Calculated properties

When wurtzite GaN with Mg on 4.17% of the cation sites and Ta on 2.08% of the cation sites (stress-free, one quasi-random Ga45Mg2TaN48 cell, lowest unconstrained path found for polarization reversal in 48 formula units) is calculated with r²SCAN+rVV10, the volume per cation site at the transition state is 23.42 Å3, the c/a ratio at the transition state is 1.645 and the computed Eg (at the transition state) is 2.13 eV. When a surface W atom (bonded to 10 W, and to Hf of the adsorbate; level with the adsorbate-free surface's top heavy atom; one of 2 alike) beside intact adsorbed HfCp(NMe2)3 on W(110) (clean surface) (coverage 0.88 × 10¹⁴ cm⁻²) is calculated with RPBE ΔSCF on r²SCAN+rVV10 geometries (remark: its lab check passed, but had no case like this; partly dissociated, with a bond stretched by over 18%), the W 4f7/2 core-level binding energy relative to EF (calibrated against one experimental peak) is 30.92 eV and the binding energy offset of the tungsten 4f7/2 photoemission peak from the substrate's own peak is -0.47 eV. We ran optB88-vdW on rev-vdW-DF2 geometries on an ordered monolayer of the carboxylic acid C13H26O2 (R-COOH → RCOO* + ½ H2, R = dodecyl) on bare CoSi2(111), ending in a Si-Co-Si trilayer (3.28 molecules per nm², 2 per cell) (remark: not checked against measurements) and found that its reaction energy per molecule relative to the uncoated surface and gas-phase molecules (negative = favorable) is -2.24 eV. We ran r²SCAN+rVV10 on the reaction Hf* + 4 F* + 4 NH3(g) → Hf vacancy + Hf(NH2)4(g) + 4 HF(g) at a top Hf atom (originally bonded to 6 F) on (100)-oriented HfF₄ surface (1.52 nm² surface cell) (remark: this method missed its lab check on which materials etch) and found that its ΔE_rxn per atom removed (overall reaction) is 8.69 eV. When migration of the palladium interstitial in cassiterite (tin(IV) oxide) (path: the lowest for long-range travel along one line, charge +2) is calculated with HSE (remark: not checked against measurements), the lowest principal component of the activation elastic dipole tensor, transition state minus the orientation average of the ground state (positive if the crystal expands) is -2.3 eV, the intermediate principal value of the saddle-point elastic dipole tensor relative to the orientation-averaged ground state (positive = expansive) is 0.7 eV and the maximum eigenvalue of the elastic dipole difference P_saddle − ⟨Pgs⟩, with ⟨ ⟩ the average over orientations (positive = expansive) is 0.7 eV. When the reaction O-SbI2* + H2O → O-SbI(OH)* + HI (co-reactant's ligand exchange; following O-H* + SbI3 → O-SbI2* + HI; the grafted Sb is bonded to one O of the surface) on low-cristobalite SiO₂(101) with 4.9 single silanol groups per square nanometre (1.63 nm² surface cell) is calculated with r²SCAN+rVV10, the ZPE correction to the activation barrier, relative to the adsorbed state is -0.16 eV, the ZPE correction to the transition state energy, referenced to the separated reactants is -0.05 eV, the ΔE_ZPE of adsorption, prior to reaction is 0.11 eV and the ZPE(separated products) − ZPE(separated reactants) is -0.05 eV. When adsorbed (CH₃)₂NNH₂ → adsorbed CH₃N(CH₂)NH₂ + adsorbed H on Rh(111) bearing 2.5 Me-amd ligands per nm² (1.57 nm² cell, Me-amd: N,N'-dimethylacetamidinate) is calculated with harmonic transition-state theory on r²SCAN+rVV10//rev-vdW-DF2 (remark: the same calculation in rev-vdW-DF2 missed its lab check on clean surfaces' barriers; the slab's lower magnetic state isn't used; may be too fast, as any rise to the separated fragments isn't counted), the log10 k_fwd (s⁻¹) at 200 °C is 7.5, the log10 k_fwd (s⁻¹) at 300 °C is 8.4 and the log10 k_fwd (s⁻¹) at 400 °C is 9.1. When the V_Ge–Sb_Ge pair in diamond-cubic germanium (at the measured lattice, charge -2, spin 1/2, about Cs symmetry, nucleus: Ge with 4 Ge at 2.45 to 2.49 Å, 4.3 Å from the atom with the most spin, mean of 2 alike) is calculated with DD-PBE0 on HSE06 geometries (remark: probably depends on the cell's size), the atomic spin population (Voronoi partitioning) is 0.031 electrons. When a surface Ti atom (bonded to 5 N, and to F of the adsorbate; 0.1 Å below the adsorbate-free surface's top heavy atom; one of 2 alike) beside intact adsorbed CH2F2 on clean TiN(100) (coverage 0.86 × 10¹⁴ cm⁻²) is calculated with RPBE ΔSCF on r²SCAN+rVV10 geometries (remark: its lab check passed, but had no case like this; its calibration, in a metal, may not carry over), the Ti 2p3/2 core-level binding energy relative to EF (calibrated against one experimental peak) is 454.81 eV. We ran harmonic transition-state theory on rev-vdW-DF2 on HCOOH(ads) → HCOO(ads) + H(ads) on acetylacetonate-covered Mo(110) (2.3 ligands/nm²) (1.75 nm² cell, acac: acetylacetonate) (remark: this method missed its lab check on clean surfaces' barriers; the layer has a lower arrangement that the search missed) and found that its log10 k_fwd (s⁻¹) at 200 °C is 10.9, its log10 k_fwd (s⁻¹) at 300 °C is 11.3, its log10 k_fwd (s⁻¹) at 400 °C is 11.6 and its common logarithm of the rate constant of the back reaction in s⁻¹ per site, at 300 °C and unit coverages is 0.7. We ran rev-vdW-DF2 on an ordered monolayer of the amine C10H6F17N (R-NH2 → RNH2*, R = 1H,1H,2H,2H-perfluorodecyl) on unmodified palladium (111) (packing density 3.05 molecules/nm², 1 per supercell) (remark: not checked against measurements; r2SCAN+rVV10's magnetism here may be an artefact) and found that its reaction energy per molecule relative to the uncoated surface and gas-phase molecules (negative = favorable) is -1.63 eV, its monolayer formation energy per unit area from the uncoated surface and the gas (negative if favourable) is -5.0 eV/nm² and its surface work function prior to functionalisation is 5.57 eV. When the reaction HCOOH* → CHOH* + O* on Ir(111) precovered with 7.8 CO per nm² (1.03 nm² cell) is calculated with optB88-vdW//rev-vdW-DF2 (remark: not checked against measurements; the layer rearranges into a higher form than its reference, and a lower one may exist), the reaction energy with each species adsorbed separately is 0.75 eV. When AlAs (aluminium arsenide) (F-43m) (uniaxial tension along [111] superimposed on a constant hydrostatic pressure of 8 GPa, other stress components relaxed, stress and strain relative to the hydrostatic state) is calculated with r²SCAN, the [1-10] lateral strain at a longitudinal tensile strain of 1% is -0.3 %, the [1-10] lateral strain at a longitudinal tensile strain of 2.5% is -0.6 %, the [1-10] lateral strain at a longitudinal tensile strain of 5% is -1.2 %, the [1-10] lateral strain at a longitudinal tensile strain of 7.5% is -1.7 %, the [1-10] lateral strain at a longitudinal tensile strain of 10% is -2.2 % and the [1-10] lateral strain at a longitudinal tensile strain of 12.5% is -2.5 %. We ran r²SCAN on Ta replacing Si at a full screw dislocation in Si (elemental silicon) (Fd-3m) (Burgers vector 1/2⟨110⟩, line along ⟨110⟩, core structure: glide set, reconstructed with a double period, one defect per 15.4 Å of line) (remark: this method missed its lab check) and found that its defect–dislocation interaction energy at defect charge q = 0, with attraction counted as positive is 1.58 eV, its defect–dislocation interaction energy at defect charge q = +1, with attraction counted as positive is 1.53 eV and its defect–dislocation interaction energy at defect charge q = -1, with attraction counted as positive is 1.57 eV. We ran GGA-PBEsol on w-ZnS:Mg with Mg at 4.17% of cation sites (0 GPa, Zn₄₆Mg₂S₄₈ quasirandom supercell, single configuration) (remark: not checked against measurements) and found that its clamped static relative permittivity perpendicular to the c axis is 8.58, its static dielectric tensor component ε33 at fixed strain is 9.12, its ε∞,⊥ is 5.90 and its extraordinary component of the high-frequency dielectric tensor, E ∥ c is 6.02. We ran transition-state theory with Eckart tunneling on r²SCAN-D4//ωB97X-D3(BJ) on the gas-phase conversion of B(CH₃)₃ to B(CH₃)₂(OCH₃) via protonolysis by CH₃OH with release of CH₄ (remark: the same calculation in ωB97M-V missed its lab check on rates) and found that its log₁₀ of the rate coefficient in cm³ molecule⁻¹ s⁻¹ at 100 °C in the high-pressure limit is -23.9, its log₁₀ of the rate coefficient in cm³ molecule⁻¹ s⁻¹ at 200 °C in the high-pressure limit is -22.0, its log₁₀ of the rate coefficient in cm³ molecule⁻¹ s⁻¹ at 300 °C in the high-pressure limit is -20.7 and its log₁₀ of the rate coefficient in cm³ molecule⁻¹ s⁻¹ at 400 °C in the high-pressure limit is -19.7.